First-principles data

We ran r2SCAN+rVV10 on wurtzite Al0.67Sc0.33N with As on 2.08% of the anion sites (stress-free, one quasi-random Al32Sc16N47As cell) and found that its (Z*11 + Z*22)/2 of As, mean, with axis 3 along c is -1.68 e and its mean Z*33 of As (3 ∥ c) is -2.62 e.